clean Co(0001) single-crystal surface, ordered monolayer of the phosphonic acid C12H27O3P (R-PO(OH)2 → RPO3* + H2, R = dodecyl), 4.76 molecules/nm², 1 per cell by rev-vdW-DF2 (remark: not checked against measurements; uncertain by about 0.2 μB) → change in the ferromagnetic slab's spin moment on coating 0.7 μB per molecule